Calculated properties

We ran DFT (r2SCAN) on Hf2 N1 Zn1 (Cmcm, #63) and found that its volume-normalised absorption cross-section of a small spherical particle in water over 400–700 nm is 15 μm²/μm³ and its volume-normalised absorption cross-section of a small spherical particle in water over 700–1350 nm is 5.3 μm²/μm³.
When LaPt3Ge2 (P63/mmc) is calculated with DFT (r2SCAN), the La 5d PDOS per atom integrated over occupied states is 2.1, the occupied La 5d band centre relative to E_F is -2.79 eV, the La 4f PDOS per atom integrated over occupied states is 0.2, the occupied La 4f band centre relative to E_F is -2.08 eV, the Pt 5d PDOS per atom integrated over occupied states is 9.0 and the occupied Pt 5d band centre relative to E_F is -3.66 eV.
We ran DFT (r2SCAN) on Co3 Ni8 (C2/m, #12) and found that its Co 3d projected DOS at the Fermi level (states/eV per Co atom) is 0.86 and its Ni 3d projected DOS at the Fermi level (states/eV per Ni atom) is 0.72.
We ran DFT (r2SCAN) on Al1 Ca2 Ga3 Ir4 (P4̄m2, #115) and found that its 450 nm reflectance is 58 %, its 550 nm reflectance is 57 %, its 633 nm reflectance is 57 % and its 650 nm reflectance is 57 %.
We ran DFT (r2SCAN) on MgRu2Si2 (I4/mmm) (remark: metallic, and in good metals electrons carry most of the heat) and found that its K/μ is 2.79, its longitudinal acoustic velocity is 6.26 km s⁻¹, its transverse acoustic velocity is 3.08 km s⁻¹, its mean sound velocity v_m is 3.46 km s⁻¹, its Debye temperature is 412 K and its theoretical minimum κ_L is 1.1 W/(m K).
When Cu3 Li1 S4 Ti1 (P4̄3m, #215) is calculated with DFT (r2SCAN), the energy above hull (E_hull) is 0.0 meV atom⁻¹, the atomisation energy per atom is 4.28 eV/atom and the calculated density is 3.78 g cm⁻³.
When Rh2SnSb (Pmc21) is calculated with DFT (r2SCAN), the Sb 5s PDOS per atom integrated over occupied states is 1.6, the occupied Sb 5s band centre relative to E_F is -10.07 eV, the Sb 5p PDOS per atom integrated over occupied states is 3.1 and the occupied Sb 5p band centre relative to E_F is -3.95 eV.
When RhAsO4 (I41md) is calculated with r2SCAN shifted to the HSE06 gap, the computed absorption onset energy minus bandgap is 1.04 eV, the direct absorption onset at α = 10 μm⁻¹ is 2.88 eV, the direct optical absorption coefficient α at λ = 589 nm is 0.097 per μm and the ideal solar cell efficiency for a 0.5 μm thick absorber with direct absorption only is 7.9 %.